## tetragonal intermetallic Sc$_3$In$_2$Ga [P4/mmm]
DFT (PBEsol) results
density of states within about 0.4 eV of the Fermi level: 0.830 states/eV per atom